Crystal	Space group	System	Theory	Remark	Maximum site-projected spin moment [Bohr magnetons]
Fe4PtNi3	Pmma, no. 51	-	HSE06 hybrid DFT	-	3.283
Sc2MnNiO6	P21/c	-	DFT (PBEsol)	not the ground state	2.574
(010)-oriented HfMnO4 surface	P2/c, no. 13	10.3-Å-thick slab	r2SCAN meta-GGA	not the ground state	2.555
KAgRuF6	P312, no. 149	neutral He interstitial (He_i), 27-site supercell	r2SCAN meta-GGA	doubtful: the cells may differ in a second way, such as a distortion that only some of them made, so their differences needn't come from the stated change	1.321
Sr4IrO6	R-3c, no. 167	-	r2SCAN meta-GGA	-	0.611
LiRaFeF6	P312	(11-20) surface, 10.6 Å film	DFT (PBEsol)	-	4.031
TiCoPtAl	R3m, no. 160	-	r2SCAN meta-GGA	-	1.667
Cu2Ge3O8	C2/m, no. 12	-	mBEEF	not the ground state	0.706
HoH2O2Cl	P21/m, no. 11	-	HISS	-	3.962
Ca6Si2O	P21/c	Hf substituting for Ca (site 1 of 3), 1 in 24	r2SCAN meta-GGA	doubtful	0.276
fluorite NpO2	-	-	HLE16	-	3.656
BaAg2CuF8	I-4, no. 82	-	HSE12s	-	0.865
KCr5S8	C2/m, no. 12	-	r2SCAN+rVV10	not the ground state	2.907
Ba3ZrFe2O9	P-3m1	K substituting for Ba (site 2 of 2), 1 in 9	DFT (PBEsol)	doubtful: the cells may differ in a second way, such as a distortion that only some of them made, so their differences needn't come from the stated change	2.956
AgCN4H4	P-1, no. 2	neutral H vacancy defect (VH) (site 3 of 4), 40-site supercell	B3PW91	doubtful: differences from other cells or methods may come from unequal k-meshes, smearings or other settings	0.419
Zn2SiO4	I-42d, no. 122	substitutional Mo on the Si site (MoSi), 1 out of 6	r2SCAN meta-GGA	doubtful: two programs disagree under PBEsol	1.123
MgMnC2O6	R-3, no. 148	-	TASK	-	4.671
(100)-oriented VO2 surface	P-1, no. 2	4.6-Å-thick slab	HSE06 hybrid DFT	-	0.806
NaRuF6	R-3	-	HLE16	-	2.287
NiCu3Al2	P3m1, no. 156	substitutional Pt on the Ni site (PtNi) (next to 6 Cu and 6 Ni), doped with 25% platinum	HSE06 hybrid DFT	doubtful	1.185
Mg3VO4	Cmmm, no. 65	-	r2SCAN meta-GGA	-	2.311
GaNbO4	I-4, no. 82	substitutional Mo on the Nb site (MoNb), 1 out of 4	DFT (PBEsol)	doubtful: two programs disagree under PBEsol	0.687
(001)-oriented ZnVO3 surface	P-1, no. 2	15.0-Å-thick slab	vdW-DF-C09	-	0.979
CuTa2O6	P-1	(100) surface, 3.6 Å film	r2SCAN meta-GGA	not the ground state	0.684